Calculated properties

Calculations on tetrakis(dimethylamido)hafnium adsorbed on a full inhibitor layer of trimethoxy(propyl)silane (bound by Si(nPr)(OMe)3 → SiC5H13O2* + CH3O*; 1.3 per nm²), less one molecule per cell, on bare C54-TiSi2(001) (1.57 nm² cell) with r²SCAN+rVV10 (remark: the slab has a lower form) yield a shortest distance from the molecule's Hf to the surface's Si of 2.76 Å, a shortest distance from the molecule's N to the surface's Ti of 2.12 Å, a height of the precursor's Hf above the undisturbed layer's top heavy atom of -1.3 Å and a net Bader charge of the adsorbed molecule of -0.36 e.